Calculated properties

1. CoFe6Si (space group P4/mmm), +0.5% (110) biaxial strain: DFT (PBEsol) strain component in the direction normal to (110) -0.622 %
2. C4HN5 (space group P21/c), at 4 gigapascals: HLE16 calculated VBM–CBM gap 4.0 eV